Computed values

Q: What does r2SCAN+rVV10 give for CuGaHf (P6_3/mmc)?
A: The net magnetization is 0.00 μ_B/atom.

Q: What does Boltzmann equation in r2SCAN+rVV10 give for In2Te (P-3m1)?
A: The r2SCAN BTE mode-averaged phonon linewidth normalized by frequency at room temperature is 6.55 %.

Q: What does Boltzmann equation in r2SCAN, with Zn's mass set to 24.3 give for ilmenite-type zinc metatitanate (R-3) (temperature: 300, mass of: Zn, mass: 24.3)?
A: The directionally averaged κ_L at room temperature from the r2SCAN phonon BTE with one element's mass altered is 7.36 W/m·K, the r2SCAN Boltzmann-transport lattice thermal conductivity κ_l along the best-conducting direction at room temperature after mass substitution on one element is 7.89 W/m·K, the lattice thermal conductivity along the least conductive direction at room temperature (BTE, r2SCAN, one element's atomic mass modified) is 6.31 W/m·K, the κ_lat anisotropy ratio (max/min) at room temperature from the r2SCAN phonon BTE with mass substitution on a single element is 1.25, the mean phonon thermal conductivity of the isotopically pure crystal at room temperature from the Boltzmann transport equation in r2SCAN, with the mass of one element altered is 7.40 W/m·K and the mean relative phonon linewidth at room temperature (BTE, r2SCAN, one element's mass changed) is 2.73 %.

Q: What does HSE06 give for MgC4N2H4Cl2 (Cmmm)?
A: The computed smallest direct gap is 4.15 eV.